## monoclinic Ti₆RuAl (C2/m, No. 12)
r2SCAN results
ħω_p: 2.47 eV
rms Fermi velocity ⟨v_F²⟩^(1/2): 2.05 ×10⁵ m/s
electrical resistivity times electron MFP: 18.2 ×10⁻¹⁶ Ω m²
ħω_p,min: 2.24 eV
largest principal plasma frequency: 2.65 eV
resistivity × MFP along the best axis: 16.2 ×10⁻¹⁶ Ω m²

## monoclinic ScZr₂TaC₄ (P2/m, No. 10)
r2SCAN results
d_NN(Ta–C): 2.25 Å
d_NN(Sc–C): 2.31 Å
d_NN(Zr–C): 2.31 Å

## Cs5PS4Cl2 (Amm2)
HSE06 results
calculated min. direct gap: 3.85 eV
calculated energy gap including spin-orbit interaction: 3.83 eV

## monoclinic Ge₄SiSe₆ (Cc, No. 9)
r²SCAN+rVV10 results
remark: elastically unstable
single-crystal elastic constant C11: 38.4 GPa
single-crystal elastic constant C12: 15.7 GPa
single-crystal elastic constant C13: 20.3 GPa
single-crystal elastic constant C22: 47.1 GPa
single-crystal elastic constant C23: 11.8 GPa
single-crystal elastic constant C33: 55.6 GPa

## tetragonal Sr₄Ta₃O₁₀ (I4/mmm, No. 139)
r2SCAN results
imaginary part of the interband dielectric function at 3 eV: 0.36
imaginary part of the interband dielectric function at 5 eV: 0.46

## tetragonal FrAuBr₃ (I4/mmm, No. 139)
r²SCAN+rVV10 results
V/N: 33.8 Å³/atom

## hexagonal BaMn₂Al₉ (P6/mmm, No. 191)
r2SCAN results
⟨V_Bader⟩(Ba): 28.0 Å³
⟨V_Bader⟩(Mn): 33.1 Å³
⟨V_Bader⟩(Al): 14.6 Å³

## monoclinic Au₃Zn₂In₂ (C2/m, No. 12)
r2SCAN results
C_abs/V of a small sphere in water (400–700 nm): 14 μm²/μm³
C_abs/V of a small sphere in water (700–1350 nm): 2.5 μm²/μm³